{"formula": "ordered Zr0.5Ti0.5Te2", "sg": "#10", "xc": "LDA", "theoretical E_g [eV]": 0.00}